bare α-quartz SiO2(0001), closed by siloxane bridges, reaction N2H4 → NHNH2* + H* (dissociative adsorption), 1.44 nm² cell by r²SCAN+rVV10 (remark: one edge is a state of the slab's back) => slab HOMO energy vs. vacuum before reaction -8.78 eV, E_LUMO − E_vac of the slab before reaction -2.26 eV